Simulation summary

Calculations on PdNi2(100) surface (Immm, No. 71) (4.0 Å film) with MEAM (force field) yield a specific surface energy of 1.8 J m-2.
With PBEsol, we obtain for FePt2Ni2(10-11) surface (R-3m, No. 166) (4.6 Å film) a DOS near EF (about ±0.2 eV) of 1.266 states/eV per atom, a spin polarization P close to the Fermi level of -35.26 % and a largest atomic spin magnetic moment of 2.797 μ_B.
With PBE, we obtain for Hf3Sb2S3(10-10) surface (P-62m, No. 189) (12.5 Å film) a calculated energy gap of 0.0 eV.
Calculations on the (100) surface of InAlP2 (P-4m2) (18.0 Å film) with LDA yield an electron affinity χ of 4.4 eV.